1. brookite TiO2, [100]–[001] shear strain: +4.5%: GFN1-xTB (tight binding) energy relative to the unstrained cell 4.087 meV/atom, shear stress 3.007 GPa
2. C [Fd-3m], -1.2% axial strain in the [111] direction: DFT-LDA energy relative to the unstrained cell 4.065 meV/atom, uniaxial stress, positive in tension -15.63 GPa
3. Ga4P2AsSb [P3m1], -2% axial strain in the [1-100] direction: CAM-B3LYP energy relative to the unstrained cell 4.042 meV/atom, uniaxial stress, positive in tension -2.848 GPa
4. Ba2MgCdZn2Se6 [C2/m], -1.6% (010) biaxial strain: PET-MAD-S 1.6 (machine-learned potential) energy relative to the unstrained cell 3.127 meV/atom, mean in-plane stress, positive in tension -1.220 GPa